Computed values

* ε-InSe [P-6m2], sheet, 1 layer: optB88-vdW electron band mass 0.18 m_0
* BaGeAs2 [I-42d]: r2SCAN meta-GGA electron band mass 0.33 m_0